Calculations on the [010] step on the (100) surface of Mo (Im3̄m, #229) (average over 9-fold coordinated Mo atoms (neighbors within 3.25 Å) on the stepped (901) surface with 14.1 Å wide terraces and unreconstructed single-layer steps) with GGA-PBEsol yield an outward relaxation perpendicular to the vicinal surface relative to the bulk-terminated position of -0.17 Å, a mean bond-length relaxation (d − d_bulk)/d_bulk of -2.3 % and an occupied d-band center relative to the Fermi level of -1.93 eV. With GGA-PBEsol, we obtain for the [11̄2] step on the (110) surface of Cu (Fm3̄m, #225) (6-fold coordinated Cu atom (neighbors within 3.03 Å) on the stepped (11 9 1̄) surface with 10.3 Å wide terraces and unreconstructed single-layer steps) an outward relaxation perpendicular to the vicinal surface relative to the bulk-terminated position of -0.16 Å, a mean bond-length relaxation (d − d_bulk)/d_bulk of -2.9 % and an occupied d-band center relative to the Fermi level of -2.31 eV. With GGA-PBEsol, we obtain for the [11̄0] step on the (110) surface of NiAl (Pm3̄m, #221) (stepped (4 4 1̄) surface, terraces 11.4 Å across, non-reconstructed one-layer step, edge termination of second-lowest PBEsol formation energy with chemical potentials halfway between their limits, most undercoordinated atom Ni (7 neighbors), depleted in Al by 0.5 atoms per repeat length relative to bulk and terraces, mean for Ni with 10 neighbors inside a 2.98 Å radius) an outward relaxation perpendicular to the vicinal surface relative to the bulk-terminated position of -0.11 Å, a mean bond-length relaxation (d − d_bulk)/d_bulk of -1.8 % and an occupied d-band center relative to the Fermi level of -1.97 eV. Calculations on the close-packed step with a triangular microfacet (type B) between (111) terraces of CoSi₂ (fluorite-type, no reconstruction, one-trilayer-high step from the (221) vicinal surface, 10.8 Å wide terraces with full Si-Co-Si termination, edge termination ranked third in stability by PBEsol at the midpoint of the chemical potential range, minimum coordination number 4 (on Co), Si-deficient by 1 atom per period with respect to the crystal and its terraces, at the Co site with coordination number 4 within 2.76 Å) with GGA-PBEsol yield an outward relaxation perpendicular to the vicinal surface relative to the bulk-terminated position of -0.08 Å, a mean bond-length relaxation (d − d_bulk)/d_bulk of -3.3 % and an occupied d-band center relative to the Fermi level of -1.69 eV.